At the SevenNet-l3i5 (machine-learned potential) level, Hg3Pd4 (Immm, No. 71) shows a B0 of 120 GPa. At the DFT-r2SCAN level, Hf substituting for Zr (next to 3 C and 3 N) in Zr2TiCN2 (P3m1) (1 in 8) shows a ΔE_sub of -0.16 eV. According to DFT-r2SCAN, the (010) surface of CdZnS2 (Pmc21) (13.8 Å film) has an ionization potential of 6.09 eV. At the r2SCAN+rVV10 level, Fe_W in Al5W (P6322, No. 182) (sublattice concentration 1/6) shows a density of states N(E) averaged over approximately EF ± 0.4 eV of 0.228 states/eV per atom. At the HISS level, a (0001) slab of In3Ir2 (t ≈ 11 Å, outermost In atoms replaced with Zn) (remark: doubtful) shows a WF of 4.18 eV. At the DFT-r2SCAN level, Ga2Cs2P2O (C2/m, No. 12) shows a formation enthalpy of -0.98 eV atom⁻¹. According to DFT-PBEsol, neutral V_As (next to 4 Ga and 2 In) in Ga3In4As2Sb5 (P1, No. 1) (28-site supercell) has a density of states N(E) averaged over approximately EF ± 0.4 eV of 0.455 states/eV per atom. According to DFT-r2SCAN, a neutral Cu vacancy in Hf2AgCu (P4mm) (32-atom cell) has an average outward movement of the atoms coordinating the defect site of -0.009 angstrom and a greatest distance moved by any host atom of 0.065 angstrom. According to DFT-r2SCAN, Al_Cu in L12 CuAu3 (sublattice concentration 1/8) has a density of states N(E) averaged over approximately EF ± 0.4 eV of 0.291 states/eV per atom. According to MS-B86bl, a sheet of In2SeS (P63mc) (2 layers) has an ionization potential of 5.75 eV. At the rVV10 level, Sb_S (site 7 of 8) in Sn3TiS8 (P3m1, No. 156) (sublattice concentration 1/24) (remark: doubtful: the moment doesn't fit the electron count, so bands are partly filled on this k-mesh) shows a net spin magnetic moment per cell of 0.747 μ_B and a maximum local spin moment of 0.164 μ_B. At the LAK level, Na_Nb in C15 Cr2Nb (Fd-3m, No. 227) (sublattice concentration 1/8) shows a density of states N(E) averaged over approximately EF ± 0.4 eV of 0.704 states/eV per atom. According to DFT-HSE06, As substituting for Ge in HfTi9Ge6 (P312) (1 in 12) has a ΔE_sub of -0.70 eV. According to DFT-HSE06, neutral H_i in NiSrSi2 (R3m, No. 160) (pure-element reservoirs, 32-atom supercell) (remark: doubtful: it includes the strain energy of another functional's geometry) has a formation energy of -0.30 eV. According to DFT-r2SCAN, the (110) surface of FeNiZn2 (P4/mmm) (7.4 Å film) has a density of states N(E) averaged over approximately EF ± 0.2 eV of 0.569 states/eV per atom, a spin polarization around the Fermi energy of -36.44 % and a maximum local spin moment of 2.937 μ_B. According to HSE06+D3(BJ), ZrSn4S4Se6 (P3m1) has a calculated maximum gap around the Fermi energy of 1.164 eV and a calculated energy of the lowest unoccupied state relative to the highest occupied state of 1.164 eV. According to DFT-r2SCAN, neutral V_Rh in Rh3Ti5 (P63/mcm, No. 193) (supercell of 32 atoms, under titanium-rich conditions) has a formation energy of 1.60 eV. At the DFT-PBEsol level, tavorite-type VPO4F shows a calculated maximum gap around the Fermi energy of 1.712 eV and a calculated energy of the lowest unoccupied state relative to the highest occupied state of 0.000 eV. At the r2SCAN+D3(BJ) level, PtPS (P213, No. 198) shows a formation enthalpy of -0.58 eV atom⁻¹. At the DFT-r2SCAN level, neutral Mg_Sc in Al9Sc2Mg (P4/mmm, No. 123) (48-site supercell) shows a density of states N(E) averaged over approximately EF ± 0.4 eV of 0.344 states/eV per atom. At the HISS level, As_Al (next to 1 N) in Al8C3N4 (R-3m, No. 166) (sublattice concentration 1/24) shows a density of states N(E) averaged over approximately EF ± 0.4 eV of 0.105 states/eV per atom. At the DFT-PBEsol level, Ta_Sc in ZnAu2Sc (Fm-3m, No. 225) (sublattice concentration 1/8) shows a ΔE_sub of 2.23 eV. According to r2SCAN-L, the (110) facet of CuNiYLa (Amm2, No. 38) (thickness t = 8.5 Å) has a WF of 2.51 eV. According to DFT-PBEsol, the (100) facet of RuSbAs (P21/c, No. 14) (thickness t = 10.8 Å) has a calculated bandgap energy of 0.00 eV.